Calculated properties

Calculations on CuNi (P-6m2) with RPBE (remark: doubtful: it includes the strain energy of another functional's geometry) yield an E − E(CuPt-type) of 13.35 meV/atom.